According to PET-OMAD-S (machine-learned potential), GeSSe (Cc) has a relative energy vs. I212121 ordering of -0.146 meV per atom.
At the GGA-PBEsol level, Cd$_2$SSe (No. 5) shows a relative energy vs. I212121 ordering of 0.646 meV per atom.